| Crystal | Symmetry | System | Method | Remark | Result |
|---|---|---|---|---|---|
| BiInH6 | P4/mmm | neutral H vacancy (next to 2 In), 32-atom cell, from the pure elements | LDA | doubtful: it includes the strain energy of another functional's geometry | E_f -0.03 eV |
| SnSi3 | P3m1, No. 156 | (11-20) surface, 8.0 Å film, hydrogen-capped | PBE | - | conduction band minimum below the vacuum level 3.22 eV |
| Sc2In2Al3GaO12 | R3, No. 146 | - | SevenNet-0 (machine-learned potential) | - | formation enthalpy -2.61 eV atom⁻¹ |
| GdScSi2 | Amm2, No. 38 | - | PBE | - | a 3.772 angstrom; b 4.172 angstrom; length of lattice vector c 10.34 angstrom |
| In2Ga3PAs4 | I-4m2 | Se substituting for As (next to 2 Ga and 2 In), 25% Se | PBEsol | - | a 4.155 angstrom; length of lattice vector c 29.19 angstrom; ⟨d⟩ from the doped site to its 4 NNs 2.634 angstrom; ΔV/V (per-atom volumes) 3.736 % |
| InGaSe2 | P3m1 | sheet, 1 layer | HSE06 | doubtful | E_vac − E_VBM 6.56 eV |
| SiGe3N4O2 | P1, No. 1 | - | MACE-MPA-0 (machine-learned potential) | - | polycrystalline shear wave velocity 3.912 km s⁻¹; Debye temperature from elastic constants 539.1 K |
| Ag3W | Fm-3m, No. 225 | - | vdW-DF-cx | doubtful | density of states within about 0.4 eV of the Fermi energy 0.835 states/eV per atom |
| Zr2NbN3 | Immm, No. 71 | (010) surface, 6.8 Å film | PBEsol | doubtful: it includes the strain energy of another functional's geometry | γ_surf 1.62 J m⁻² |
| rock-salt yttrium mononitride | - | carbon incorporated on the nitrogen sublattice (C_N), 1 in 16 | PBE | - | a 4.916 angstrom; ⟨d⟩ from the doped site to its 6 NNs 2.480 angstrom; ΔV/V (per-atom volumes) 0.702 % |
| MoAl5 | P-1 | Zn substituting for Al (next to 9 Al and 3 Mo), 1 in 30 | r2SCAN+D3(BJ)-ATM | doubtful: it includes the strain energy of another functional's geometry | substitution energy E_sub 0.25 eV |
| WMoTe4 | Pmn21, No. 31 | atomically thin sheet, 4 layers | r2SCAN | - | workfunction 4.55 eV |
| Ni2CuSn | Ama2, No. 40 | (010) surface, 9.2 Å film | PBEsol | - | workfunction 4.61 eV |
| GaB2As3 | P3m1, No. 156 | neutral boron-on-arsenic antisite defect (B_As) (site 5 of 6), 36-atom cell | LDA | - | density of states within about 0.4 eV of the Fermi energy 0.123 states/eV per atom |
| NbW2CN2 | C2 | - | r2SCAN | - | formation enthalpy -0.59 eV atom⁻¹ |
| Li2CuSn | F-43m | Ni substituting for Cu, 25% Ni | WC | doubtful | density of states within about 0.4 eV of the Fermi energy 0.344 states/eV per atom |